compound  system  functional  remark  log10 of the forward rate constant in s⁻¹ at 200 °C  log10 of the forward rate constant in s⁻¹ at 300 °C  log10 of the forward rate constant in s⁻¹ at 400 °C
elementary step Al(CH₃)₂Cl* → Al(CH₃)Cl* + CH₃* on θ-CuAl₂(001) (Al termination) precovered with 2.2 hexafluoroacetylacetonate (hfac) per nm²  1.83 nm² cell, hfac: hexafluoroacetylacetonate  harmonic transition-state theory on optB88-vdW//rev-vdW-DF2  the same calculation in rev-vdW-DF2 missed its lab check on clean surfaces' barriers; the layer rearranges into a lower form than its reference; the layer has a lower arrangement that the search missed; counts from the reactant's rearranged layer; the top may be too high, as its layer is in a higher form than the reactant's; the search may have missed a lower arrangement of the layer; may be too fast, as any rise to the separated fragments isn't counted  5.9  7.0  7.8